First-principles data

With PBE, we obtain for Hf3SnO8 [P2/m] (at 3 GPa) an electron effective mass of 0.59 m_0.